Calculated properties

Task: estimate the LAK on r²SCAN geometries result for an In atom (bonded to 6 O; 3.78 Å from the defect) at an O vacancy (charge 0; the missing O was bonded to 1 In and 2 Ga; nearest metals Ga at 1.7 Å, Ga at 2.0 Å, In at 2.4 Å, In at 2.9 Å and Ga at 3.7 Å) in a-In-Ga-O (cation ratio In:Ga = 2:1) (remark: such values missed their lab check, which had only other elements; a learned potential made the glass; it may ionize in a larger cell).
Answer: quadrupole coupling C_Q of ¹¹⁵In 216 MHz

Q: What does DFT-r2SCAN give for an In atom (bonded to 6 O at 2.07 to 2.29 Å) (the lower in coupling of 2 such) in amorphous oxide with a metal composition of In:Ga:Zn = 3:2:1 (undefected host, quenched structure no. 5) (remark: such values missed their lab check, which had only other elements; a learned potential made the glass)?
A: The quadrupole coupling C_Q of ¹¹⁵In is -269 MHz and the field-gradient asymmetry η is 0.39.

Task: estimate the LAK on r²SCAN geometries result for an In atom (bonded to 6 O; 3.06 Å from the defect) at interstitial H (charge +1; as a hydroxyl; nearest metals Ga at 2.4 Å, In at 2.6 Å, In at 2.7 Å, In at 2.8 Å and In at 3.1 Å) in a-In-Ga-O (cation ratio In:Ga = 3:1) (remark: such values missed their lab check, which had only other elements; a learned potential made the glass).
Answer: quadrupole coupling C_Q of ¹¹⁵In 132 MHz

Task: estimate the HSE06 on r²SCAN geometries result for an In atom (bonded to 6 O; 3.79 Å from the defect) at two interstitial H from a split H2 (charge 0; as one H on metal and a hydroxyl; the metals nearest to either H are In at 1.9 Å, In at 2.0 Å, In at 2.5 Å, In at 2.6 Å and In at 2.7 Å) in amorphous In-Ga-Zn oxide (In:Ga:Zn = 10:1:1) (remark: such values missed their lab check, which had only other elements; a learned potential made the glass).
Answer: quadrupole coupling C_Q of ¹¹⁵In 335 MHz

Q: What does HSE06 on r²SCAN geometries give for an In atom (bonded to 5 O; 3.56 Å from the defect) at interstitial H (charge -1; as H on metal; nearest metals In at 1.8 Å, In at 2.0 Å, Ga at 3.2 Å, Zn at 3.3 Å and Ga at 3.5 Å) in amorphous oxide with a metal composition of In:Ga:Zn = 3:1:1 (remark: such values missed their lab check, which had only other elements; a learned potential made the glass; usually not the lowest form at this charge)?
A: The quadrupole coupling C_Q of ¹¹⁵In is 244 MHz.

Task: estimate the HSE06 on r²SCAN geometries result for an In atom (bonded to 5 O; 3.52 Å from the defect) at an O vacancy with one H 4.1 Å away (charge +1; as H on metal; the missing O was bonded to 3 Ga; the metals nearest to the vacant site are Ga at 2.2 Å, Ga at 2.6 Å, Ga at 2.9 Å, Ga at 3.1 Å and Ga at 3.1 Å) in a-In-Ga-O (cation ratio In:Ga = 1:5) (remark: such values missed their lab check, which had only other elements; a learned potential made the glass).
Answer: quadrupole coupling C_Q of ¹¹⁵In 94 MHz

Task: estimate the DFT-r2SCAN result for an In atom (bonded to 6 O; 3.51 Å from the defect) at an O vacancy holding one H (charge +1; as H on metal; the missing O was bonded to 4 In; nearest metals In at 2.3 Å, In at 2.4 Å, In at 2.5 Å, In at 2.6 Å and In at 3.5 Å) in In₂O₃ with an amorphous structure (remark: such values missed their lab check, which had only other elements; a learned potential made the glass).
Answer: quadrupole coupling C_Q of ¹¹⁵In -167 MHz and field-gradient asymmetry η 0.20

Task: estimate the HSE06 on r²SCAN geometries result for an In atom (bonded to 6 O; 3.59 Å from the defect) at an O vacancy holding one H (charge +1; as H on metal; the missing O was bonded to 2 In and 2 Zn; nearest metals Zn at 1.8 Å, In at 2.0 Å, In at 2.5 Å, Zn at 2.7 Å and In at 3.5 Å) in amorphous oxide with a metal composition of In:Ga:Zn = 2:1:3 (remark: such values missed their lab check, which had only other elements; a learned potential made the glass).
Answer: quadrupole coupling C_Q of ¹¹⁵In -171 MHz

Q: What does LAK on r²SCAN geometries give for an In atom (bonded to 5 O and 1 H; to 5 O without the defect; 2.04 Å from the defect) at an O vacancy holding one H (charge +1; as H on metal; the missing O was bonded to 3 In and 1 Ga; nearest metals Ga at 1.9 Å, In at 2.1 Å, In at 2.3 Å, In at 2.7 Å and In at 3.6 Å) in a-In-Ga-O (cation ratio In:Ga = 1:2) (remark: such values missed their lab check, which had only other elements; a learned potential made the glass)?
A: The quadrupole coupling C_Q of ¹¹⁵In is 182 MHz.

Task: estimate the DFT-r2SCAN result for an In atom (bonded to 5 O; to 6 O without the defect; 2.67 Å from the defect) at interstitial H (charge -1; as a hydroxyl; nearest metals In at 2.6 Å, In at 2.7 Å, In at 2.7 Å, In at 2.7 Å and In at 2.7 Å) in amorphous oxide with a metal composition of In:Ga:Zn = 4:1:1 (remark: such values missed their lab check, which had only other elements; a learned potential made the glass; the structure isn't a minimum in HSE06; it may ionize in a larger cell; metals trap two of the electrons, and in HSE06 such forms are almost never as stable as charge +1).
Answer: quadrupole coupling C_Q of ¹¹⁵In 142 MHz and field-gradient asymmetry η 0.76

Task: estimate the HSE06 on r²SCAN geometries result for an In atom (bonded to 5 O; 3.47 Å from the defect) at an O vacancy (charge 0; the missing O was bonded to 3 In and 1 Zn; nearest metals In at 2.0 Å, In at 2.2 Å, In at 2.5 Å, Zn at 3.3 Å and In at 3.5 Å) in a-In-Zn-O (cation ratio In:Zn = 5:1) (remark: such values missed their lab check, which had only other elements; a learned potential made the glass; it may ionize in a larger cell).
Answer: quadrupole coupling C_Q of ¹¹⁵In 294 MHz

Q: What does LAK on r²SCAN geometries give for an In atom (bonded to 6 O; 3.68 Å from the defect) at interstitial H (charge -1; as H on metal; nearest metals Zn at 1.8 Å, In at 1.9 Å, Zn at 2.3 Å, Zn at 2.9 Å and In at 3.5 Å) in amorphous In-Zn oxide (In:Zn = 2:1) (remark: such values missed their lab check, which had only other elements; a learned potential made the glass; usually not the lowest form at this charge)?
A: The quadrupole coupling C_Q of ¹¹⁵In is -70 MHz.

Q: What does HSE06 on r²SCAN geometries give for an In atom (bonded to 5 O at 2.04 to 2.35 Å) in amorphous oxide with a metal composition of In:Ga:Zn = 1:3:6 (undefected host, quenched structure no. 5) (remark: such values missed their lab check, which had only other elements; a learned potential made the glass)?
A: The quadrupole coupling C_Q of ¹¹⁵In is -146 MHz.

Task: estimate the DFT-r2SCAN result for an In atom (bonded to 4 O and 1 H; to 5 O without the defect; 2.09 Å from the defect) at an O vacancy holding one H (charge +1; as H on metal; the missing O was bonded to 2 In and 2 Zn; nearest metals Zn at 2.0 Å, In at 2.1 Å, In at 2.1 Å, Ga at 3.7 Å and Ga at 3.7 Å) in amorphous oxide with a metal composition of In:Ga:Zn = 5:1:6 (remark: such values missed their lab check, which had only other elements; a learned potential made the glass; includes a lasting rearrangement of the glass).
Answer: quadrupole coupling C_Q of ¹¹⁵In -169 MHz and field-gradient asymmetry η 0.17

Task: estimate the HSE06 on r²SCAN geometries result for an In atom (bonded to 6 O at 2.12 to 2.36 Å) in a-In-Zn-O (cation ratio In:Zn = 1:1) (undefected host, quenched structure no. 6) (remark: such values missed their lab check, which had only other elements; a learned potential made the glass).
Answer: quadrupole coupling C_Q of ¹¹⁵In 195 MHz

Task: estimate the LAK on r²SCAN geometries result for an In atom (with a share of the trapped electrons; neighbours O at 2.15, 2.19, 2.22 and 2.33 Å; nearest metal Ga at 2.68 Å; 4.92 Å from the defect) at an O vacancy holding one H (charge -1; as H on metal; the missing O was bonded to 1 In, 2 Ga and 1 Zn; nearest metals Zn at 1.9 Å, Ga at 1.9 Å, In at 2.5 Å, Ga at 2.9 Å and Ga at 3.1 Å) in amorphous InGaZnO4 (remark: such values missed their lab check, which had only other elements; a learned potential made the glass; it may ionize in a larger cell; metals trap two of the electrons, and in HSE06 such forms are almost never as stable as charge +1; includes a lasting rearrangement of the glass).
Answer: quadrupole coupling C_Q of ¹¹⁵In 172 MHz and field-gradient asymmetry η 0.64